First-principles data

Rb2NaRhCl6 [P-3m1] by r2SCAN+rVV10 -> formation energy -1.8 eV/atom
Y2Au3Ga [Pmm2] by r2SCAN meta-GGA -> formation energy -0.9 eV/atom